Calculated properties

[r2SCAN on r2SCAN+rVV10 geometries] bare a-InGaZnO4, surface In atom (bonded to 4 O, and to Cl of the adsorbate; 1.1 Å below the adsorbate-free surface's top heavy atom) beside intact adsorbed AlCl3, adsorbed at an areal density of 0.86/nm² (remark: one small patch, and a learned potential made the glass): Bader charge of In (ground state) = 1.84 e, Bader charge of In (with the core hole, counting its charge) = 2.27 e